Si0.5Ge0.5(100), with OH on each dimer's Si and H on its Ge, on alternate sides of the row, band of the bend of GeH bonded to two Ge and Si (mixed with the bend of GeH bonded to Ge and two Si; 2 modes per cell), supercell cross-section 1.2 nm² | rev-vdW-DF2 (remark: not checked against measurements; one random arrangement of the alloy) | infrared intensity (per cell, field normal to the surface): 0.1 km/mol
clean (110) facet of Mo, reaction Mo(CO)6 → Mo(CO)5* + CO* at a full inhibitor layer of methanesulfonic acid (bound by MeSO3H → CH3SO3* + ½ H2; 5.9 per nm²), less one molecule per cell,, simulation cell cross-section 1.54 nm² | r2SCAN+rVV10 (remark: an unconfirmed saddle; the reference layer relaxed to a lower form) | reacting Mo-C distance at the transition state (shorter of two): 3.14 Å | reacting Mo-C distance at the transition state (longer of two): 5.13 Å
one Co atom on suspended graphene with a tetravacancy of one C and its three nearest neighbours, mono-H-terminated at all 6 rim atoms | rev-vdW-DF2 on r2SCAN+rVV10 geometries (remark: the same calculation in r2SCAN+rVV10 missed its lab check) | binding energy (at its deepest site, against the free atom, positive if bound): 2.41 eV | energy relative to the free atom (at the transition state for passing through): -1.69 eV | energy relative to an adatom on the pristine sheet (at its deepest site): -1.63 eV | energy relative to an adatom on the pristine sheet (at the transition state for passing through): -0.91 eV
amorphous SiO$_{2}$ with a surface OH density of 4.1 nm⁻², etch step (*O)2SiF2 + H2O(g) + H2O(g) → (*O)SiF2(OH) + *OH + H2O(g) (H2O breaking the Si-O back bond, with a second H2O as the proton's relay; once the site has reacted with 1 HF), reacting Si: initial d(Si-F) = 1.57, 1.58 Å, d(Si-O) = 1.60, 1.61 Å, 1.61 Å bond broken, 1.45 nm² supercell | HSE06-D3(BJ)//r2SCAN+rVV10 (remark: one patch of a glass that a learned potential made; one site of one small amorphous model; the surface is metastable, as it has a lower form) | calculated gap of the thin slab with its surface states (before the step): 7.42 eV | highest occupied level of the slab (before the step, relative to vacuum): -8.96 eV | lowest unoccupied level of the slab (before the step, relative to vacuum): -1.54 eV | calculated gap of the thin slab with its surface states (at the transition state): 7.27 eV
surface step RhH(PF$_{3}$)$_{2}$* + H* → Rh(PF$_{3}$)$_{2}$* + H$_{2}$* on the (111) face of rhodium | harmonic transition-state theory on RPBE//rev-vdW-DF2 (remark: the barrier may be far too high, as the path may not begin at the reactant's lowest pose; no saddle was found on the path) | log10 of the backward rate constant in s⁻¹ (300 °C, per site at unit coverages): 13.1
Si dangling-bond center (•Si≡N3) with its Si replaced by Al near the interface between SiO$_{2}$ and the underlying Si$_{3}$N$_{4}$, a-Si$_{3}$N$_{4}$ side of interface 1, d = 2.0 Å | r2SCAN meta-GGA (remark: one site in one model; the same calculation in HSE06 missed its lab check) | transition level above valence band of amorphous Si3N4 (0/-1): 2.47 eV
W on Se's site in free-standing monolayer 2H-WSe2 | r2SCAN+rVV10 | most stable charge with Fermi level in mid gap: 0.00 e
wet-etch step in which aqueous F⁻ breaks the Ge-O bond of the GeO$_{2}$ cluster model Ge(OH)$_{2}$F-OGe(OH)$_{3}$, associative attack at 1 molar etchant, with 3 more water molecules included explicitly | r2SCAN-D4/SMD//B3LYP-D4 (remark: this method missed its lab check; the change with temperature is unreliable) | log10 of the Eyring rate per bond in s⁻¹ (80 °C, 1 mol/L of etchant): 6.7
a single Ru adatom on one layer of pseudomorphic Ir on Ru(0001) | DFT (PBEsol) (remark: not checked against measurements; functionals disagree on its spin; the added element's arrangement is assumed) | hopping diffusion barrier in the easiest direction: 0.373 eV
(100) slab in vacuum with 8 cation layers cleaved from bulk rock-salt MgO (space group Fm-3m), 2 by 2 cell, each surface having taken up 2 HF for every 35 Å² | r2SCAN+rVV10 (remark: not checked against measurements) | spacing between cation layers 1 and 2 (counted from the surface, mean of both faces): 2.173 Å | spacing between cation layers 2 and 3 (counted from the surface, mean of both faces): 2.088 Å | spacing between cation layers 3 and 4 (counted from the surface, mean of both faces): 2.096 Å | spacing between cation layers 4 and 5 (counted from the surface, mean of both faces): 2.094 Å
bare W(110), reaction HfCpCl3 → Hf(C5H5)Cl2* + Cl* (HfCpCl3 = trichloro(cyclopentadienyl)hafnium) at a full inhibitor layer of butanethiol (bound by BuSH → C4H9* + S* + ½ H2; 2.7 per nm²), less one molecule per cell,, 1.48 nm² cell, gas at 10 Pa | transition-state theory on rev-vdW-DF2//r2SCAN+rVV10 (remark: not checked against measurements; the product can fall back, so it assumes a further step that takes 1 s; with estimated vibrations) | log10 of the net rate per site in s⁻¹, ignoring competing reactions (150 °C): 0.8 | log10 of the net rate per site in s⁻¹, ignoring competing reactions (250 °C): 0.4 | log10 of the net rate per site in s⁻¹, ignoring competing reactions (350 °C): -1.6
cubic diamond (carbon), substitutional P atom | r2SCAN meta-GGA (remark: this charge state isn't settled) | local moment on the P atom (charge 0, in its PAW sphere): 0.08 μB
CaZn5 (space group P6/mmm), (10-10) top surface, current along [0001], single crystal with fully diffuse surfaces | r2SCAN + a Boltzmann size-effect model (remark: not checked against measurements; its bulk resistivity comes from a calculation that missed its lab check) | thin-film resistivity at 295 K (5 nm thick): 15.3 μΩ cm | thin-film resistivity at 295 K (10 nm thick): 12.3 μΩ cm | thin-film resistivity at 295 K (20 nm thick): 10.7 μΩ cm
a free-standing (001) film of 6 cation layers cut from tetragonal (P42/nmc) ZrO2, indexed on a 3.6 × 3.6 × 5.2 Å cell, at -3% biaxial strain, bare | one-shot HSE06 on r2SCAN+rVV10 orbitals and geometries (remark: not checked against measurements; the k-mesh can miss a band edge) | ionisation energy (mean of both faces): 8.76 eV | electron affinity (mean of both faces): 3.31 eV | calculated band gap (counting any surface states): 5.45 eV
the gas-phase dissociative ionization e⁻ + SnMe3(dmp) → SnMe2(dmp) + CH3⁺ + 2 e⁻, dmp: 3-dimethylaminopropyl | B2GP-PLYP-D3(BJ)//ωB97X-D3(BJ) (remark: not checked against measurements) | thermochemical threshold energy at 0 K: 12.62 eV
Al$_{2}$SrH$_{2}$ (space group P$\bar{3}$m1), r2SCAN-relaxed structure | LAK + Boltzmann transport with a constant mean free path (remark: not checked against measurements; its Fermi surface is small, so slight doping could change this greatly) | transverse orbital magnetoresistance Δρ/ρ (averaged over three axes, with field times mean free path at 100 T nm): 3.2 % | transverse orbital magnetoresistance Δρ/ρ (averaged over three axes, with field times mean free path at 1000 T nm): 190 % | longitudinal orbital magnetoresistance Δρ/ρ (averaged over three axes, with field times mean free path at 100 T nm): 0.98 % | longitudinal orbital magnetoresistance Δρ/ρ (averaged over three axes, with field times mean free path at 1000 T nm): 27 %
In$_{2}$O$_{3}$ (amorphous), O atom (neighbours In at 2.05 Å (which has 4 O), In at 2.07 Å (5 O), In at 2.08 Å (5 O)), non-defective cell, melt-quench realization 2 | r2SCAN ΔSCF (remark: not checked against measurements; a learned potential made the glass) | core-level O 1s binding-energy shift (relative to its element's mean in the defect-free film): -0.01 eV
lanthanum nickel dicarbide (space group Amm2), cell setting with a < b < c | PBEsol + Boltzmann transport with electron-phonon scattering (remark: the same calculation in r2SCAN missed its lab check) | phonon-limited resistivity at 295 K (along a): 68.0 μΩ cm | phonon-limited resistivity at 295 K (along b): 84.5 μΩ cm | phonon-limited resistivity at 295 K (along c): 89.3 μΩ cm | phonon-limited resistivity at 295 K (from the conductivity's mean over directions): 79.5 μΩ cm | electron mean free path at 295 K, as ρλ over the phonon-limited resistivity: 2.02 nm
bare NiSi(010), in the setting Pnma, whose b is the shortest axis, F atom (bonded to W, and to Ni of the surface) of intact adsorbed WF6, coverage 0.89 per nm² | PBEsol ΔSCF on r2SCAN+rVV10 geometries (remark: not checked against measurements; the thin slab distorts; the surface is metastable, as it has a lower form; partly dissociated, with a bond stretched by over 18%; at best metastable, as a reacted form is lower) | core-level F 1s binding-energy shift (relative to F bonded to W in gaseous WF6, after adding the adsorbate-free surface's work function): -3.87 eV
H atom transfer from adsorbed CH$_{3}$CHCH to the Al-terminated θ-CuAl$_{2}$(001) surface, leaving CH$_{3}$CHC* | rev-vdW-DF2 (remark: this method missed its lab check) | activation barrier from the adsorbed reactant: 1.16 eV
Σ = 5 (210) symmetric tilt boundary about [001] in fcc copper decorated with substitutional germanium, GB coverage: 1 Ge/(0.14 nm²), loading: tension along the GB normal, T: 0 K, lateral lattice: fixed, bicrystal: 30 sites, min. width: 3.6 Å, GB spacing: 12 Å | DFT (PBEsol) (remark: not checked against measurements; a rearranged structure's, as its atoms slid first; usually a few % past an instability) | ideal tensile strength (the highest normal stress): 16.8 GPa
monoclinic HfO2 (space group P21/c), C on O's site next to interstitial F, charge 0, spin 1/2, on the O site with 3 Hf at a mean 2.08 Å, about C1 symmetry, nucleus: Hf with 7 O at 2.04 to 2.22 Å, 3.29 Å from the atom with the most spin | r2SCAN on HSE06 geometries (remark: a lower, rearranged state exists; the isotropic part lacks core polarization) | isotropic ¹⁷⁷Hf hyperfine coupling a: 32.7 MHz | axial ¹⁷⁷Hf hyperfine coupling b (A∥ = a + 2b): 1.77 MHz
cyclo[C(CH$_{2}$CH$_{3}$)(SiCl$_{3}$)CHCHCHCH]* decomposition to adsorbed ethylcyclopentadienyl and SiCl$_{3}$* over Si-terminated NiSi$_{2}$(111) | harmonic transition-state theory on rev-vdW-DF2 (remark: this method missed its lab check on barriers) | log10 of the forward rate constant in s⁻¹ (200 °C): -0.3 | log10 of the forward rate constant in s⁻¹ (300 °C): 2.4 | log10 of the forward rate constant in s⁻¹ (400 °C): 4.3 | log10 of the backward rate constant in s⁻¹ (300 °C, per site at unit coverages): -7.0 | log10 of the reaction probability per collision from the gas (300 °C): -9.0
Mo-doped polar orthorhombic (Pca2_1) HfO$_{2}$ with Mo on 6.25% of the cation sites and compensating vacancies on 3.12% of the cation sites, no applied stress, one quasirandom Hf$_{29}$Mo$_{2}$O$_{64}$ supercell, single-domain homogeneous reversal, Pbcm-mediated, O crossing from one side of the cation planes to the other | DFT-LDA (remark: the same calculation in r2SCAN+rVV10 missed its lab check; real films switch at far lower fields) | intrinsic coercive field from the path's steepest slope (forward): 20.3 MV/cm | intrinsic coercive field from the path's steepest slope (backward): 22.4 MV/cm
the reaction Ir(Me-amd)(CO)* → Ir(Me-amd)* + CO* on Al/Ir-terminated IrAl(110), Me-amd: N,N'-dimethylacetamidinate | harmonic transition-state theory on r2SCAN+rVV10//rev-vdW-DF2 (remark: the same calculation in rev-vdW-DF2 missed its lab check on barriers) | log10 of the forward rate constant in s⁻¹ (200 °C): 1.0 | log10 of the forward rate constant in s⁻¹ (300 °C): 3.1 | log10 of the forward rate constant in s⁻¹ (400 °C): 4.6 | log10 of the backward rate constant in s⁻¹ (300 °C, per site at unit coverages): 5.5
O vacancy near the amorphous-Al$_{2}$O$_{3}$/bixbyite-In$_{2}$O$_{3}$(001) interface, 5.2 Å into the amorphous Al2O3 from interface 1, total charge +2, reaction: H in the O vacancy + H on a nearby anion → the vacancy + H2 | r2SCAN + harmonic transition-state theory (remark: one path at one site in one model; only H's modes are counted, with one too many at the saddle; no tunnelling; not checked against measurements) | kinetic isotope effect on the forward rate, hydrogen over deuterium (at 125 °C): 2.3 | kinetic isotope effect on the forward rate, hydrogen over deuterium (at 400 °C): 1.5 | kinetic isotope effect on the reverse rate, hydrogen over deuterium (at 125 °C): 1.8 | kinetic isotope effect on the reverse rate, hydrogen over deuterium (at 400 °C): 1.5
gas-phase ion-pair formation e⁻ + Ta(NEtMe) → Ta⁻ + NEtMe⁺ (rearranged) + e⁻ | ωB97M-V//ωB97X-D3(BJ) (remark: not checked against measurements; an atom's spin-orbit lowering may be too small) | thermochemical threshold energy at 0 K: 8.78 eV
bare Cu(111) versus amorphous SiO2 with 4.1 OH per nm², initial uptake of HfCl4 after the inhibitor CF3COOH (100 Pa; a full layer wherever it stays), precursor at 10 Pa | transition-state theory on rev-vdW-DF2//r2SCAN+rVV10 (no better than guessing on published processes) (remark: this method missed its lab check on sticking probabilities; first steps on ideal surfaces, not a film's selectivity; one patch of a glass that a learned potential made; the limits are for a further step that takes 1 s or no time; the slab has a lower form; this approach missed its lab check on selectivity; uptake on Cu(111) is rough) | lower limit of log10 of the uptake rate on Cu(111) over that on SiO2 (350 °C): -10.1 | upper limit of log10 of the uptake rate on Cu(111) over that on SiO2 (350 °C): 0.9
free-standing 2H-WS$_{2}$ monolayer with Si at the W site | r2SCAN+rVV10 (remark: not checked against measurements) | formation energy when neutral (from diamond-structure Si and bcc W): 4.16 eV
diamond-cubic germanium (space group Fd$\bar{3}$m), substitutional Fe atom | DD-RSH-CAM (remark: an unsure finite-size correction; spin-orbit coupling matters here, and is left out; may be too deep; less sure for a partly filled d or f shell; a charge may not be stable; this method missed its lab check) | transition level above valence band (-1/-2): 0.64 eV | transition level below conduction band (-1/-2): 0.07 eV; vs observed: Ge (Fd-3m): defect level above the valence band 0.34 eV (for Fe, double acceptor, first ionization level), defect level below the conduction band 0.27 eV (for Fe, second level of double acceptor)
wurtzite GaN with 8.33% Mg and 8.33% Ti on the cation sublattice, film orientation (0001), 0% biaxial strain, single quasi-random Ga$_{40}$Mg$_{4}$Ti$_{4}$N$_{48}$ supercell, mono-domain | r2SCAN meta-GGA (remark: the same calculation in r2SCAN+rVV10 missed its lab check) | piezoelectric constant d33,f of a clamped film (along its normal): 2.71 pm/V
amorphous indium gallium oxide with an atomic In:Ga ratio of 3:1, In atom (neighbours O at 2.09, 2.13, 2.17, 2.17 and 2.22 Å; nearest metal In at 3.23 Å; 2.77 Å from the defect) at an O vacancy (charge +2; the missing O was bonded to 3 In; nearest metals In at 2.3 Å, In at 2.4 Å, In at 2.5 Å, In at 2.8 Å and Ga at 3.7 Å) | r2SCAN meta-GGA (remark: such values missed their lab check, which had only other elements; a learned potential made the glass) | quadrupole coupling C_Q of ¹¹⁵In: 250 MHz | field-gradient asymmetry η: 0.83